compound, case, theory, remark, result
"magnesium- and silicon-codoped wurtzite AlN, with 8.33% and 8.33% of cation sites occupied, respectively", "(0001) film, +3% biaxial strain, one Al₄₀Mg₄Si₄N₄₈ SQS, lowest-barrier unconstrained switching path found, 48 f.u.", r2SCAN, not checked against measurements, ΔEsw (switching barrier) 70.2 meV per formula unit
wurtzite-structure Zn₀.₆₇Mg₀.₃₃O with 4.17% cation-site occupancy by gallium and 2.08% charge-compensating metal-site vacancies, "no applied stress, one quasirandom Zn₂₉Mg₁₆Ga₂O₄₈ supercell, lowest-energy route found for polarity inversion of 48 f.u., path unconstrained", r2SCAN+rVV10, not checked against measurements, ΔEsw (switching barrier) 33.8 meV per formula unit
"Pca2₁ ZrO₂ with 6.25% Lu on cation sites, compensated by vacancies on 1.56% of O sites", "(111) film, 0% biaxial strain, Zr₃₀Lu₂O₆₃ SQS cell, homogeneous polarization switching via Pbcm with O crossing the cation planes", PBEsol, not checked against measurements, "ΔEsw (switching barrier) 141.2 meV per formula unit; ΔE(reversed − initial), same dopant site occupancy 1.9 meV per formula unit; ½ΔP on switching, c-axis component 66.1 μC/cm²"
polar orthorhombic (Pca21) HfO2 with La on 6.25% of the cation sites and compensating vacancies on 1.56% of the O sites, "(111) film at +1% biaxial strain, one quasi-random Hf30La2O63 cell, lowest unconstrained path found for polarization reversal in 32 formula units", LDA, not checked against measurements, ΔEsw (switching barrier) 48.5 meV per formula unit
"Pca2₁ HfO₂ with 6.25% Gd on cation sites, compensated by vacancies on 1.56% of O sites", "(001) film, -1% biaxial strain, Hf₃₀Gd₂O₆₃ SQS cell, homogeneous polarization switching via the tetragonal phase", r2SCAN+rVV10, not checked against measurements; the tetragonal structure is distorted, "ΔEsw (switching barrier) 73.9 meV per formula unit; ΔE(reversed − initial), same dopant site occupancy 25.6 meV per formula unit; ½ΔP on switching, c-axis component 51.7 μC/cm²"
wurtzite GaN with Mg on 16.7% of the cation sites and Ti on 16.7% of the cation sites, "(0001) film at -2% biaxial strain, one quasi-random Ga32Mg8Ti8N48 cell, uniform polarization reversal through the layered hexagonal structure", PBEsol, not checked against measurements, "ΔEsw (switching barrier) 469.8 meV per formula unit; ΔE(reversed − initial), same dopant site occupancy 1.1 meV per formula unit; ½ΔP on switching, c-axis component 135.8 μC/cm²"
polar Pca2₁ HfO₂ with cation-site fractions of 6.25% Y and 6.25% V, "unstressed, one Hf₂₈Y₂V₂O₆₄ SQS, uniform polarization inversion, polar → tetragonal → reversed polar", LDA, not checked against measurements; the tetragonal structure is distorted, "ΔEsw (switching barrier) 30.9 meV per formula unit; ΔE(reversed − initial), same dopant site occupancy -0.8 meV per formula unit; ½ΔP on switching, c-axis component 48.6 μC/cm²"
polar o-HfO₂ with 6.25% of the cations replaced by Sn, "(001) film, 0% biaxial strain, Hf₃₀Sn₂O₆₄ SQS cell, homogeneous polarization switching via the tetragonal phase", LDA, not checked against measurements, "ΔEsw (switching barrier) 81.2 meV per formula unit; ΔE(reversed − initial), same dopant site occupancy 0.6 meV per formula unit; ½ΔP on switching, c-axis component 55.6 μC/cm²"